Calculated properties

TASK run on SnCdS2 (P-3m1) finished: theoretical energy gap = 0.78 eV
HSE run on BaRh2Zn (R-3m), Ag incorporated on the Rh sublattice, doped with 25% silver finished: density of states within about 0.4 eV of the Fermi energy = 0.352 states/eV per atom
r²SCAN+rVV10 run on Ga2Sn2Bi (I4/mmm) finished: density of states within about 0.2 eV of the Fermi energy = 0.557 states/eV per atom
GGA-PBEsol run on orthorhombic AgCNS, vanadium incorporated on the Ag sublattice, 1 of 8 replaced finished: M_tot per cell = 4 μ_B
r²SCAN+rVV10 run on Cu2Ru10Ir15Co9 (P31m), close pair (remark: doubtful: it includes the strain energy of another functional's geometry) finished: pair interaction energy (negative = attractive) = -0.015 eV
HSE run on Cs2PdTeO6 (P-3m1), (11-20) surface plane, film thickness 9.6 Å finished: electron affinity χ = 3.83 eV
MACE-MPA-0 (machine-learned potential) run on Pd4CuNiIn6 (I4/mmm) finished: formation energy from the elements = -0.33 eV per atom
r²SCAN run on BaSrSnS4 (P2_1/m) finished: formation energy from the elements = -1.66 eV per atom
DFT-LDA run on Mo2SSe2Te (Cm), As substituting for Te (site 2 of 2), 1 in 4 (remark: doubtful) finished: theoretical width of the largest electronic gap close to EF = 0.511 eV
HSEsol run on Ti5Ge3 (P63/mcm), Al substituting for Ge, 1 in 12 finished: density of states within about 0.4 eV of the Fermi energy = 0.418 states/eV per atom
HSE run on SrInAlGe2 (P3m1), Sn incorporated on the Al sublattice, 1 of 9 replaced finished: density of states within about 0.4 eV of the Fermi energy = 0.105 states/eV per atom
r²SCAN+D3(BJ)+SOC run on RhSbS3 (P2_1/m), 2D slab, number of layers: 1 finished: electron affinity χ = 4.74 eV
GGA-PBEsol run on Ca3FeN3 (Cmcm), (0 0 1) surface plane, film thickness 7.4 Å finished: work function φ = 2.99 eV
GGA-PBEsol run on TaNbN2 (P3m1), Ti substituting for Nb (site 4 of 4), 25% Ti finished: density of states within about 0.4 eV of the Fermi energy = 0.251 states/eV per atom
r²SCAN run on NbV6Mo2, (001) surface slab, ~9 Å thick, indexed on the ordered crystal's axes, outermost V replaced by Ti finished: work function φ = 3.31 eV
GGA-PBEsol run on Li4MgZnCd2As4 (I-42m) finished: formation energy from the elements = -0.54 eV per atom
r²SCAN run on AuCrTe2 (R-3m) finished: a-axis lattice constant = 4.048 Å, lattice constant c = 24.02 Å, volumetric mass density = 7.367 g/cm3, mean nearest-neighbour (NN) spacing = 2.616 Å, minimum nearest-neighbour distance = 2.575 Å
r²SCAN+D3(BJ) run on Cd2Sn3ZnO6 (Cm), neutral F at an interstitial site, simulation box of 24 atoms finished: max. displacement of host atoms = 0.482 Å
r²SCAN+D3(BJ) run on TaTe2 (P-6m2), sheet, 4 layers finished: mean nearest-neighbour (NN) spacing = 2.792 Å, thickness excluding van der Waals radii = 24.41 Å, average interlayer spacing = 6.927 Å
r²SCAN run on FeCo2Ni (R3m) finished: density of states within about 0.4 eV of the Fermi energy = 0.806 states/eV per atom, spin polarization P close to the Fermi level = -68.17 %, largest on-site spin moment = 2.773 μ_B
HSE run on CuAuSn (F-43m), (1 1 0) surface plane, film thickness 4.3 Å finished: work function φ = 4.23 eV
GGA-PBEsol run on CoCu3Al4 (P4/mmm), (1 1 0) surface plane, film thickness 8.2 Å finished: density of states within about 0.2 eV of the Fermi energy = 0.369 states/eV per atom, spin polarization P close to the Fermi level = -17.15 %, largest on-site spin moment = 0.397 μ_B
GGA-PBEsol run on Co6HfZr2Si6 (I4/mmm) finished: formation energy from the elements = -0.87 eV per atom
SOGGA run on TaCoNiSi3 (R3m), (11-20) surface plane, film thickness 3.9 Å finished: density of states within about 0.2 eV of the Fermi energy = 0.574 states/eV per atom